MnRh2Te2Se2 [C2/m], at 600 K by DFT-r2SCAN => phonon frequency at which cumulative κ_lat reaches 50% of the total 52 cm^-1, phonon frequency at which cumulative κ_lat reaches 90% of the total 108 cm^-1
Li4RhSbO6 [C2], at 300 K by DFT-r2SCAN => phonon frequency at which cumulative κ_lat reaches 50% of the total 67 cm^-1, phonon frequency at which cumulative κ_lat reaches 90% of the total 199 cm^-1
gallium chromium selenide (GaCrSe3) [Pnma], at 600 K by DFT-r2SCAN => phonon frequency at which cumulative κ_lat reaches 50% of the total 39 cm^-1, phonon frequency at which cumulative κ_lat reaches 90% of the total 91 cm^-1
BaSi(PO4)2 [C2/m], at 600 K by DFT-r2SCAN => phonon frequency at which cumulative κ_lat reaches 50% of the total 162 cm^-1, phonon frequency at which cumulative κ_lat reaches 90% of the total 539 cm^-1
alpha-terbium(III) sulfide, at 300 K by DFT-r2SCAN => phonon frequency at which cumulative κ_lat reaches 50% of the total 51 cm^-1, phonon frequency at which cumulative κ_lat reaches 90% of the total 117 cm^-1
RbSmP4O12 [C2/c], at 300 K by DFT-r2SCAN => phonon frequency at which cumulative κ_lat reaches 50% of the total 52 cm^-1, phonon frequency at which cumulative κ_lat reaches 90% of the total 331 cm^-1
Mg4CdS5 [I-4m2], at 300 K by DFT-r2SCAN => phonon frequency at which cumulative κ_lat reaches 50% of the total 71 cm^-1, phonon frequency at which cumulative κ_lat reaches 90% of the total 161 cm^-1
aluminum chromium vanadium oxide (AlCr2VO6) [R3], at 300 K by r2SCAN+U => phonon frequency at which cumulative κ_lat reaches 50% of the total 110 cm^-1, phonon frequency at which cumulative κ_lat reaches 90% of the total 241 cm^-1